Calculated properties

rVV10 gives Hf2Sn2PtS10 (P-3m1) (remark: without LO-TO splitting) a highest-frequency Γ mode without LO–TO splitting of 343 cm⁻¹. DFT-HSE06 gives MoVP2 (P-3m1, trigonal) (remark: without LO-TO splitting) a highest-frequency Γ mode without LO–TO splitting of 464 cm⁻¹. DFT-HSE06 gives MoSi2-type AlAu2 (I4/mmm, tetragonal) (-0.8% uniaxial strain along [110]) (remark: without LO-TO splitting) a highest-frequency Γ mode without LO–TO splitting of 205 cm⁻¹. DFT-r2SCAN gives tetragonal lanthanum dicarbide (remark: without LO-TO splitting) a highest-frequency Γ mode without LO–TO splitting of 1689 cm⁻¹. DFT-r2SCAN predicts that Ga6N5As (P31m, trigonal) (remark: without LO-TO splitting) has a highest-frequency Γ mode without LO–TO splitting of 656 cm⁻¹. Stillinger-Weber (force field) gives ZnCd2Se3 (P3m1) (-3% uniaxial strain along [0001]) (remark: without LO-TO splitting) a highest-frequency Γ mode without LO–TO splitting of 319 cm⁻¹. DFT-PBEsol gives Bi3AuCu2Sr6 (Immm, orthorhombic) (remark: without LO-TO splitting) a highest-frequency Γ mode without LO–TO splitting of 132 cm⁻¹. HISS gives MnSiO3 (manganese metasilicate) (R-3, rhombohedral) (+1.6% biaxial strain in the (0001) plane) (remark: without LO-TO splitting) a highest-frequency Γ mode without LO–TO splitting of 817 cm⁻¹. DFT-PBEsol gives PbY3C (Pm-3m, cubic) (remark: without LO-TO splitting) a highest-frequency Γ mode without LO–TO splitting of 417 cm⁻¹. DFT-PBEsol gives HfZr4 (Immm) (remark: doubtful: the cells may differ in a second way, such as a distortion that only some of them made, so their differences needn't come from the stated change; without LO-TO splitting) a highest-frequency Γ mode without LO–TO splitting of 171 cm⁻¹. DFT-r2SCAN gives AlLiRb2F6 (P-3m1, trigonal) (-3% biaxial strain in the (11-20) plane, other dimensions held) (remark: without LO-TO splitting) a highest-frequency Γ mode without LO–TO splitting of 756 cm⁻¹. PET-OMat-S (machine-learned potential) predicts that ordered In0.4Ga0.6N (I-4m2, tetragonal) (at 2 GPa) (remark: without LO-TO splitting) has a highest-frequency Γ mode without LO–TO splitting of 641 cm⁻¹. DFT-HSE06 gives SnCu4Ca (F-43m, cubic) (remark: without LO-TO splitting) a highest-frequency Γ mode without LO–TO splitting of 244 cm⁻¹. DFT-PBEsol gives Ga3AlNAs3 (Pmm2) (on the lattice of Ga3AlNP3) (remark: without LO-TO splitting) a highest-frequency Γ mode without LO–TO splitting of 474 cm⁻¹. PBEsol+D3(BJ) predicts that CNH6F (R3m, rhombohedral) (+1% biaxial strain in the (0001) plane) (remark: without LO-TO splitting) has a highest-frequency Γ mode without LO–TO splitting of 3013 cm⁻¹. DFT-PBEsol gives TiBaAs2O8 (C2/m, monoclinic) (remark: without LO-TO splitting) a highest-frequency Γ mode without LO–TO splitting of 916 cm⁻¹. DFT-r2SCAN gives MnGa (Cmcm) (+2.4% shear strain between [100] and [010]) (remark: without LO-TO splitting) a highest-frequency Γ mode without LO–TO splitting of 259 cm⁻¹. DFT-r2SCAN gives ordered Sc0.5In0.5N (Cm, monoclinic) (remark: without LO-TO splitting) a highest-frequency Γ mode without LO–TO splitting of 611 cm⁻¹. DFT-PBEsol gives Ir2Si (Fm-3m, cubic) (remark: without LO-TO splitting) a highest-frequency Γ mode without LO–TO splitting of 390 cm⁻¹. PET-MAD-S 1.6 (machine-learned potential) gives Al3InSb2P2 (P3m1, trigonal) (+1.5% uniaxial strain along [1-100], other dimensions held) (remark: without LO-TO splitting) a highest-frequency Γ mode without LO–TO splitting of 422 cm⁻¹. DFT-r2SCAN predicts that GaIn2N3 (P-3m1, trigonal) (+0.75% uniaxial strain along [0001]) (remark: without LO-TO splitting) has a highest-frequency Γ mode without LO–TO splitting of 581 cm⁻¹. rVV10 predicts that HfZrS2Se2 (Cm) (remark: without LO-TO splitting) has a highest-frequency Γ mode without LO–TO splitting of 293 cm⁻¹. DFT-PBEsol predicts that MgCa3O4 (Cmmm) (remark: without LO-TO splitting) has a highest-frequency Γ mode without LO–TO splitting of 523 cm⁻¹. DFT-r2SCAN gives SnTi2PbO6 (Amm2, orthorhombic) (+3.6% biaxial strain in the (001) plane) (remark: without LO-TO splitting) a highest-frequency Γ mode without LO–TO splitting of 839 cm⁻¹.